As₄GaIn₄Sb (Cm, monoclinic); PBEsol; ΔHf: -0.17 eV/atom
Hf2InN (P63/mmc), Nb substituting for Hf, 1 in 16; r2SCAN; average DOS within approximately ±0.4 eV of the Fermi level: 0.341 states/eV per atom
Cr₂NbPd₉ (P4/mmm, tetragonal), neutral Pd-on-Nb antisite, 48-site supercell, all Δμ = 0 relative to the elemental phases; PBEsol; formation energy: 1.78 eV
TiMo6 (Fmmm), (001) surface, 15.4 Å film; r2SCAN; average DOS within approximately ±0.2 eV of the Fermi level: 0.753 states/eV per atom
BaSe₃Ta (P6₃/mmc, hexagonal), K incorporated on the Ba sublattice, 1 in every 6 substituted; r2SCAN; unit-cell parameter a: 7.243 angstrom; length of lattice vector c: 5.925 angstrom; ⟨dNN⟩ (dopant site, 12-fold coordination): 3.636 angstrom; per-atom volume change ΔV/V0: 0.856 %
CeRh₂Sn₂ (P4/nmm, tetragonal); r2SCAN; average DOS within approximately ±0.2 eV of the Fermi level: 1.253 states/eV per atom; electron spin polarization in an energy window around EF: 52.35 %; largest local spin magnetic moment μ_spin: 0.889 μ_B
Mg4Ag2Cu (R-3m), Al substituting for Mg (11-fold site), 1 in 16; r²SCAN+rVV10; energy of substitution: -0.04 eV
AuFe₂Pt (P4/mmm, tetragonal), (110) surface, 5.7 Å thick film; EAM (force field); surface formation energy: 1.99 J/m2
Co₂PdSi₂ (P4/mbm, tetragonal), (100) surface, 6.6 Å thick film; WC; average DOS within approximately ±0.2 eV of the Fermi level: 0.716 states/eV per atom; electron spin polarization in an energy window around EF: -12.47 %; largest local spin magnetic moment μ_spin: 0.795 μ_B
Au₂CoSc₃ (P4/mmm, tetragonal), Nb incorporated on the Sc sublattice (13-fold site), 1 in every 12 substituted; r2SCAN (remark: doubtful: two programs disagree under PBEsol); net spin magnetic moment per cell: 2.91 μ_B
stannite-type Cu₂S₄SnZn, Cr incorporated on the Cu sublattice, 1 in every 8 substituted; HISS; calculated largest energy gap near the Fermi level: 0.734 eV; calculated energy gap between occupied and unoccupied states: 0.734 eV; net spin magnetic moment per cell: 5 μ_B; largest local spin magnetic moment μ_spin: 3.978 μ_B
MoSSe₂TeW (Cm, monoclinic); rev-vdW-DF2; ΔHf: -0.59 eV/atom
Ag₂AlCuSc₄ (R-3m, rhombohedral), (11-20) surface, 4.7 Å thick film; HSE06; vacuum work function: 3.68 eV
Cu₃Zn (I4/mmm, tetragonal), Li incorporated on the Zn sublattice, 1 in every 9 substituted; MACE-MPA-0 (machine-learned potential); energy of substitution: 0.07 eV
Hf4SSe6Te (P3m1), O substituting for Se (site 6 of 6), 1 in 24; r²SCAN+D3(BJ) (remark: doubtful); average DOS within approximately ±0.4 eV of the Fermi level: 0.124 states/eV per atom
MgO₃V (Cmcm, orthorhombic), (110) surface, 9.3 Å thick film; r2SCAN; CBM depth below vacuum: 3.11 eV